Computed values

Nb2VAu9 (space group P-3m1, trigonal) by HSE06 hybrid DFT (remark: doubtful) => energy of formation 0.09 eV/atom
Ge4S3Se (space group I4/mmm) by DFT-LDA (remark: doubtful: it includes the strain energy of another functional's geometry) => energy of formation -0.31 eV/atom
ordered BaGa0.5Al0.5 (space group R3m, rhombohedral) by HSE06+D3(BJ) => energy of formation -0.33 eV/atom
Hg4ZnS3Se2 (space group R3m) by TM => energy of formation -0.21 eV/atom
Zr3Ti2NbN6 (space group C2/m, monoclinic) by r2SCAN meta-GGA => energy of formation -1.76 eV/atom
La2SeSCl2 (space group Pmn21, orthorhombic) by DFT (PBEsol) => energy of formation -2.29 eV/atom
BaCaBiH (space group P-6m2, hexagonal) by RPA@r²SCAN => energy of formation -0.87 eV/atom
Sn4Ge3PbSi2 (space group R3m) by PBEsol+SOC (remark: doubtful: it includes the strain energy of another functional's geometry) => energy of formation 0.18 eV/atom